First-principles data

- bare Cu(111) slab, surface Cu atom (bonded to 9 Cu, and to C of the adsorbate; 0.1 Å above the adsorbate-free surface's top heavy atom; one of 3 alike) beside the adsorbed product of the step InMe3 → InMe2* + Me*, adsorbed at an areal density of 1.14/nm²: PBEsol ΔSCF on r2SCAN+rVV10 geometries (remark: its lab check passed, but had no case like this; the product may have lower forms) Cu 2p3/2 binding energy (referenced to the Fermi level, calibrated to one measured line) 932.65 eV, Cu 2p3/2 binding energy shift relative to the substrate peak -0.16 eV